1. TaVP2 [Imm2]: DFT (PBE) (remark: without LO-TO splitting) maximum zone-center phonon frequency (no LO-TO splitting) 399 cm⁻¹